When an F atom (bonded to Si of the surface) of reacted BF3 (split into CH3BF2 (with CH3 from the slab, with no bond to the surface) and F (on Si)) on amorphous SiO2 with 4.1 Si-CH3 per nm² (coverage 0.69 per nm²) is calculated with HSE06 ΔSCF on r²SCAN+rVV10 geometries (remark: its lab check passed, but had no case like this; one small patch, and a learned potential made the glass; other products may be lower), the EB(F 1s) (adsorbate-free surface E_vac = 0, calibrated to one experimental line) is 691.61 eV.